DFT results

| crystal | space group | system | functional | remark | result |
|---|---|---|---|---|---|
| orthorhombic CrAl | Imma | - | PBEsol+SOC | - | density of states within about 0.2 eV of the Fermi level 0.823 states/eV per atom |
| rhombohedral TaTi₃V₆W₂ | R3m | - | r2SCAN+SOC | - | density of states within about 0.4 eV of the Fermi level 1.470 states/eV per atom |
| Ti2Cu3Al | P63/mmc | (10-10) surface, 4.3 Å film | r2SCAN+D3(BJ) | - | magnetic moment 0.62 μB/atom |
| tetragonal MgMn₂Rh₃ | P4/mmm | (110)-oriented surface, 8.5 Å film | r2SCAN+rVV10 | - | work function 4.51 eV |
| chalcopyrite CdSnSb₂ | - | (110)-oriented surface, 4.6 Å film | DFT (LDA) | - | electron affinity 4.29 eV |
| orthorhombic VMo₂ | Cmcm | (110)-oriented surface, 12.0 Å film | DFT (r2SCAN) | - | density of states within about 0.2 eV of the Fermi level 0.820 states/eV per atom |
| tetragonal ScMnGe | I4/mmm | - | DFT (PBEsol) | - | volume 16.0 Å³/atom |
| antiperovskite Ti₃InN | - | point defect Si_Ti, 1 in 24 | DFT (PBEsol) | doubtful | substitution energy 2.56 eV |
| orthorhombic Ni₂AuZn | Pmmn | - | DFT (PBEsol) | without LO-TO splitting | highest zone-center phonon 243 cm-1 |
| tetragonal PdCu₈ | I4/mmm | (100)-oriented surface, 3.8 Å film | hybrid DFT (HSE06) | doubtful: the k-mesh, or the interpolation on it, may be too coarse | work function 4.29 eV |
| trigonal SnGeS₂Se₂ | P3m1 | point defect P_Se (next to 3 Ge), 1 in 8 | LC-ωPBE | doubtful | computed widest gap near the Fermi level 4.930 eV; computed gap between filled and empty levels 4.930 eV |
| MoTe₂ (molybdenum ditelluride) | - | 2D form | PBEsol+DMFT | - | largest lasting moment of a d shell in the paramagnet 0.000 μB; largest instantaneous moment of a d shell 1.788 μB |